Calculated properties

When a Ga atom (neighbours O at 1.81, 1.83 and 1.84 Å; H at 1.62 Å; nearest metal Zn at 3.03 Å; 1.62 Å from the defect) at an O vacancy holding one H (charge +1; as H on metal; the missing O was bonded to 1 In, 1 Ga and 2 Zn; nearest metals Ga at 1.9 Å, Zn at 2.0 Å, In at 2.1 Å, Zn at 2.6 Å and Ga at 3.5 Å) in a-InGaZnO₄ (cooling rate 270 K/ps) is calculated with LAK ΔSCF on r²SCAN geometries (remark: not checked against measurements; a learned potential made the glass; without the cell's charged background, about 0.2 eV higher per unit of positive charge), the core-level Ga 2p binding-energy shift (relative to its element's mean in the defect-free film) is -0.46 eV.
We ran HSE06 ΔSCF on r²SCAN geometries on Si on Ga's site next to interstitial H in beta-Ga2O3 (C2/m) (charge 0, on the Ga site with 4 O at 1.84 to 1.87 Å, atom: Ga with 1 H at 1.74 Å and 4 O at 1.86 to 1.93 Å, 1.7 Å from the defect) (remark: such values missed their lab check, which had only other elements) and found that its core-level Ga 2p binding-energy shift (relative to the same site in the perfect crystal) is -0.24 eV and its core-level Ga 2p binding-energy shift (relative to the mean over Ga's sites in the perfect crystal) is -0.19 eV.